Compound  System  Functional  Sphere-integrated magnetic moment on the SiH fragment after 6.55 fs [μB]  Sphere-integrated magnetic moment on the SiH fragment after 13.41 fs [μB]  Sphere-integrated magnetic moment on the SiH fragment after 21.27 fs [μB]  Sphere-integrated magnetic moment on the SiH fragment after 29.22 fs [μB]  Sphere-integrated magnetic moment on the SiH fragment after 42.22 fs [μB]  Sphere-integrated magnetic moment on the SiH fragment after 55.64 fs [μB]
Si(110), with one H on each top Si atom  recoil ejection of SiH from the surface, kick along the outward normal to the group SiH as a whole, which has 3 Si-Si bonds to the surface and whose Si lies 1.22 Å below the highest atom, 1.25 nm² cell at 0 K, one trajectory after a recoil of 10.53 eV  r²SCAN molecular dynamics  0.00  0.00  0.20  0.26  0.19  0.09